When CdMgSe4Zn2 (P-42m, tetragonal) is calculated with PBEsol+D3(BJ) (remark: doubtful: it includes the strain energy of another functional's geometry), the energy of mixing from CdZn3Se4 and CdMg3Se4 in the P-43m structure is 6.698 meV/atom.